First-principles data

compound	system	functional	remark	result
5-layer stack of WSe2 in AbA BaB CbC BcB CbC stacking	stacking sequence read from the bottom up, capital letters denote anions	HSE06-D3(BJ) on r²SCAN+rVV10 geometries	not checked against measurements	electrostatic potential step (vacuum above minus below) 45.5 mV; out-of-plane 2D polarization (positive upward) 0.403 pC/m
a bilayer of α-In2Se3 (fourfold side up) on α-In2Se3 (fourfold side down) in AbBcA BaCcB stacking	at +1% biaxial strain, sites lettered from the bottom, anions in capitals	optB86b-vdW	not checked against measurements	electrostatic potential step (vacuum above minus below) 31.4 mV; interlayer shear mode of rigid layers 13.4 cm-1; interlayer breathing mode of rigid layers 22.2 cm-1; mean electrostatic potential at the upper layer's atoms minus the lower's 32.1 mV
parallel bilayer of PtSe2 on ZrS2 in AbC CaB stacking	stacking order: bottom → top, anions: uppercase, in-plane lattices: strained to match	HSE06-D3(BJ) on r²SCAN+rVV10 geometries	not checked against measurements	electrostatic potential step (vacuum above minus below) 82.3 mV
antiparallel HfS₂/GaS heterobilayer with AbbA CbA stacking (HfS₂ on top)	stacking order: bottom → top, anions: uppercase, in-plane lattices: strained to match	rev-vdW-DF2	not checked against measurements	electrostatic potential step (vacuum above minus below) -28.5 mV; interlayer shear mode of rigid layers 17.5 cm-1; interlayer breathing mode of rigid layers 31.5 cm-1
antiparallel HfSe₂ homobilayer with the stacking sequence AbC AcB	+4% equibiaxial strain, bottom-up stacking notation, uppercase anions	rev-vdW-DF2	not checked against measurements	electrostatic potential step (vacuum above minus below) 45.8 mV; interlayer shear mode of rigid layers 11.8 cm-1; interlayer breathing mode of rigid layers 26.6 cm-1; mean electrostatic potential at the upper layer's atoms minus the lower's 37.4 mV
MoSSe/WSe₂ van der Waals bilayer (AbA BcB, upper layer ordered Se-Mo-S from the interface)	stacking order: bottom → top, anions: uppercase, in-plane lattices: strained to match	rev-vdW-DF2	not checked against measurements	electrostatic potential step (vacuum above minus below) -822.8 mV; interlayer shear mode of rigid layers 17.1 cm-1; interlayer breathing mode of rigid layers 29.0 cm-1
monolayer ZrS₂ on monolayer H-MoTe₂ in antiparallel AbA BaC stacking	stacking order: bottom → top, anions: uppercase, in-plane lattices: strained to match	rev-vdW-DF2	not checked against measurements; rough, as the gap is nearly or fully closed	electrostatic potential step (vacuum above minus below) -430.4 mV; interlayer shear mode of rigid layers 14.0 cm-1; interlayer breathing mode of rigid layers 33.6 cm-1
Bernal-stacked bilayer BN in the parallel Ab Bc configuration	-2% equibiaxial strain, bottom-up stacking notation, uppercase anions	HSE06-D3(BJ) on r²SCAN+rVV10 geometries	not checked against measurements	electrostatic potential step (vacuum above minus below) 98.7 mV
trilayer MoS₂–WS₂–MoS₂ stacked AbA–BcB–AbA from the bottom up	stacking order: bottom → top, anions: uppercase, in-plane lattices: strained to match	HSE06-D3(BJ) on r²SCAN+rVV10 geometries	not checked against measurements	electrostatic potential step (vacuum above minus below) 0.0 mV; out-of-plane 2D polarization (positive upward) 0.000 pC/m
an antiparallel bilayer of PtSe2 on HfS2 midway between AbC AcB and AbC BaC stacking	sites lettered from the bottom, anions in capitals, strained to a common lattice	HSE06-D3(BJ) on r²SCAN+rVV10 geometries	not checked against measurements	electrostatic potential step (vacuum above minus below) -51.5 mV
a parallel bilayer of WS2 in AbA BcB stacking	under a vertical pressure of 8 GPa, sites lettered from the bottom, anions in capitals	optB86b-vdW	not checked against measurements	electrostatic potential step (vacuum above minus below) -146.2 mV; interlayer shear mode of rigid layers 33.6 cm-1; interlayer breathing mode of rigid layers 58.3 cm-1; splitting of the top two valence bands at K 177 meV; mean electrostatic potential at the upper layer's atoms minus the lower's -144.5 mV
a bilayer of WSSe (Se-W-S from the bottom) on WSSe (S-W-Se from the bottom) in AbA BcB stacking	sites lettered from the bottom, anions in capitals	HSE06-D3(BJ) on r²SCAN+rVV10 geometries	not checked against measurements	electrostatic potential step (vacuum above minus below) -33.1 mV
antiparallel bilayer of GaS on H-MoTe2 in AbA CbbC stacking	stacking order: bottom → top, anions: uppercase, in-plane lattices: strained to match	HSE06-D3(BJ) on r²SCAN+rVV10 geometries	not checked against measurements	electrostatic potential step (vacuum above minus below) 42.9 mV
bilayer of H-WSTe (S-W-Te from the bottom) on MoSe2 midway between AbA BcB and AbA CaC stacking	stacking order: bottom → top, anions: uppercase, in-plane lattices: strained to match	HSE06-D3(BJ) on r²SCAN+rVV10 geometries	not checked against measurements	electrostatic potential step (vacuum above minus below) 1491.6 mV
a 5-layer stack of H-MoTe2 in AbA BcB CaC AbA BcB stacking	sites lettered from the bottom, anions in capitals	HSE06-D3(BJ) on r²SCAN+rVV10 geometries	not checked against measurements	electrostatic potential step (vacuum above minus below) -212.7 mV; out-of-plane 2D polarization (positive upward) -1.883 pC/m
a bilayer of WSSe (S-W-Se from the bottom) on MoSSe (S-Mo-Se from the bottom) in AbA BcB stacking	sites lettered from the bottom, anions in capitals, strained to a common lattice	HSE06-D3(BJ) on r²SCAN+rVV10 geometries	not checked against measurements	electrostatic potential step (vacuum above minus below) 1446.5 mV